| formula | case | theory | remark | result |
|---|---|---|---|---|
| SiCl4 adsorbed on bare Pt(111) | coverage 0.94 per nm², intact | RPA@PBEsol//r2SCAN+rVV10 | not checked against measurements; partly dissociated, with a bond stretched by over 18%; at best metastable, as a reacted form is lower in r2SCAN+rVV10 | E_ads (negative for stable adsorption) -0.57 eV |
| H₂S on free-standing monolayer MoS₂ with 1/16 of the top-layer S atoms removed | non-dissociative adsorption, θ = 0.72 nm⁻² | HSE06-D3//r2SCAN+rVV10 | not checked against measurements | E_ads (negative for stable adsorption) -0.69 eV |
| atomic fluorine adsorbed on the clean (111) facet of Ir | θ = 0.98 nm⁻² | rev-vdW-DF2 | the same calculation in r2SCAN+rVV10 missed its lab check | E_ads (negative for stable adsorption) -3.60 eV; Ead referenced to 0.5 F₂ -2.42 eV |
| EtOH adsorbed on bare cubic TaN(100), distorted | coverage 0.65 per nm², intact | rev-vdW-DF2 | the same calculation in r2SCAN+rVV10 missed its lab check; the thin slab distorts; the surface is metastable, as it has a lower form | E_ads (negative for stable adsorption) -1.10 eV |